cadmium chloride (CdCl2) (#166), 2D slab, 3-layer stack
functional: HSE06@PBE
conduction band minimum below the vacuum level: 4.0 eV

AsGa2InP2(010) surface (#44), film thickness 4.0 Å
functional: PBEsol
conduction band minimum below the vacuum level: 3.8 eV

magnesium sulfide (MgS) (#186), (10-10)-oriented surface, film thickness 6.9 Å
functional: HSE06@PBE
conduction band minimum below the vacuum level: 2.7 eV

Al2AsGa3P4(11-20) surface (#160), film thickness 3.9 Å
functional: r2SCAN+D3(BJ)-ATM
conduction band minimum below the vacuum level: 3.7 eV

BiSbSnTe4 (#166), 2D slab, 2-layer stack
functional: HSE06
conduction band minimum below the vacuum level: 4.3 eV

CdO2Pd(110) surface (#53), film thickness 7.0 Å
functional: PBE
conduction band minimum below the vacuum level: 4.8 eV

ordered AlP0.25As0.75(010) surface (#8), film thickness 4.0 Å
functional: r2SCAN
conduction band minimum below the vacuum level: 3.6 eV

GeSSe3Sn (#6), 2D slab, 1-layer-thick film
functional: SCAN
remark: doubtful
conduction band minimum below the vacuum level: 5.5 eV

CdMgSTe (P3m1), (11-20) surface, 6.5 Å film
functional: PBE+D3
conduction band minimum below the vacuum level: 3.4 eV

Hf2Se6Zr (#12), 2D slab, 1-layer-thick film
functional: rev-vdW-DF2
conduction band minimum below the vacuum level: 5.2 eV

zirconia (ZrO2) (#137), (100)-oriented surface, film thickness 5.4 Å
functional: PBE
conduction band minimum below the vacuum level: 2.3 eV
experimental value: ZrO2 (phase not stated): electron affinity = 2.5 eV

AlH6La(11-20) surface (#166), film thickness 12.9 Å
functional: PBEsol
conduction band minimum below the vacuum level: 3.2 eV

2H-gallium arsenide(10-10) surface, film thickness 13.8 Å
functional: HSE06@PBE
conduction band minimum below the vacuum level: 3.7 eV
experimental value: GaAs (F-43m): electron affinity = 4.07 eV (p-type)

silver(II) oxide (AgO) (#88), (001)-oriented surface, film thickness 11.5 Å
functional: LAK
conduction band minimum below the vacuum level: 5.6 eV

tetragonal germanium disulfide(110) surface (#122), film thickness 9.8 Å
functional: rSCAN
conduction band minimum below the vacuum level: 4.7 eV

ordered Sc0.5Al0.5N(10-10) surface (#166), film thickness 3.5 Å
functional: PBE
conduction band minimum below the vacuum level: 2.7 eV